{"formula": "AgGaO2 (silver gallium oxide)", "sg": "Pna21", "xc": "r2SCAN", "static dielectric constant κ": 10.4}
{"formula": "YInTeS", "sg": "R3m", "xc": "r2SCAN and r2SCAN+rVV10", "static dielectric constant κ": 21.7}
{"formula": "BaSrZn2F8 (barium strontium zinc fluoride)", "sg": "I-4", "xc": "r2SCAN", "static dielectric constant κ": 11.3}
{"formula": "TmWO4Br", "sg": "P-1", "xc": "r2SCAN", "static dielectric constant κ": 9.3}
{"formula": "SnGe3Se4", "sg": "Pm", "xc": "r2SCAN and r2SCAN+rVV10", "static dielectric constant κ": 22.7}
{"formula": "Ag2SiTe3", "sg": "Cmc21", "xc": "r2SCAN and r2SCAN+rVV10", "static dielectric constant κ": 11.9}
{"formula": "Tl2Cr2O7 (thallium chromium oxide)", "sg": "P-1", "xc": "r2SCAN", "static dielectric constant κ": 13.5}
{"formula": "Y6WO12 (yttrium tungsten oxide)", "sg": "R-3", "xc": "r2SCAN", "static dielectric constant κ": 22.5}
{"formula": "MgAlBO4", "sg": "Pnma", "xc": "r2SCAN", "static dielectric constant κ": 7.9}
{"formula": "C10H12O14Y2", "sg": "P-1", "xc": "r2SCAN and r2SCAN+rVV10", "static dielectric constant κ": 5.5}
{"formula": "K3CoF6 (potassium cobalt fluoride)", "sg": "C2/m", "xc": "r2SCAN+U and HSE06", "static dielectric constant κ": 7.1}
{"formula": "Sr2Bi2O7 (strontium bismuth oxide)", "sg": "Imma", "xc": "r2SCAN", "static dielectric constant κ": 18.6}
{"formula": "BiCoF6 (bismuth cobalt fluoride)", "sg": "P-1", "xc": "r2SCAN+U and HSE06", "static dielectric constant κ": 13.1}
{"formula": "Ni2MnSnO6", "sg": "R3", "xc": "r2SCAN+U and HSE06", "static dielectric constant κ": 12.7}
{"formula": "Y3Fe2Ga3O12 garnet", "xc": "r2SCAN+U and HSE06", "static dielectric constant κ": 14.1}
{"formula": "AgGaSeS", "sg": "I212121", "xc": "r2SCAN", "static dielectric constant κ": 10.1}
{"formula": "CsTmZnTe3", "sg": "Cmcm", "xc": "r2SCAN and r2SCAN+rVV10", "static dielectric constant κ": 11.3}
{"formula": "monoclinic InSe", "sg": "C2/m", "xc": "r2SCAN and r2SCAN+rVV10", "static dielectric constant κ": 16.0, "experiment": "InSe (phase not stated): static permittivity 10.6"}
{"formula": "HgAl2S4", "sg": "I-4", "xc": "r2SCAN", "static dielectric constant κ": 9.9}
{"formula": "MgInAlTe4 (magnesium indium aluminum telluride)", "sg": "I-4", "xc": "r2SCAN and r2SCAN+rVV10", "static dielectric constant κ": 9.5}
{"formula": "BaSrAg2Se2F2", "sg": "P4mm", "xc": "r2SCAN", "static dielectric constant κ": 14.6}
{"formula": "W3MoSe2S6", "sg": "P3m1", "xc": "r2SCAN and r2SCAN+rVV10", "static dielectric constant κ": 11.4}
{"formula": "Mn3(AsO4)2", "sg": "P21/c", "xc": "r2SCAN+U and HSE06", "static dielectric constant κ": 12.5}
{"formula": "BaTiTeO6", "sg": "P312", "xc": "r2SCAN", "static dielectric constant κ": 12.8}
{"formula": "rock-salt NiO", "xc": "PBEsol+U", "static dielectric constant κ": 12.7, "experiment": "static permittivity 11.8 (rocksalt)"}
{"formula": "langasite Ba3Co3(TeO6)(PO4)2", "xc": "r2SCAN+U and HSE06", "static dielectric constant κ": 11.0}
{"formula": "(NH4)2In2B2P4O16(OH)2", "sg": "P-1", "xc": "r2SCAN", "static dielectric constant κ": 6.1}
{"formula": "C6H12N6O10Zn", "sg": "P-1", "xc": "r2SCAN and r2SCAN+rVV10", "static dielectric constant κ": 5.0}
{"formula": "K2SiP2", "sg": "Ibam", "xc": "r2SCAN and r2SCAN+rVV10", "static dielectric constant κ": 8.8}
{"formula": "KAs4O6I", "sg": "P6/mmm", "xc": "r2SCAN and r2SCAN+rVV10", "static dielectric constant κ": 10.1}
{"formula": "LaMgON", "sg": "Pca21", "xc": "r2SCAN", "static dielectric constant κ": 21.4}
{"formula": "Sm2NiMnO6", "sg": "P21/c", "xc": "r2SCAN+U and HSE06", "static dielectric constant κ": 17.0}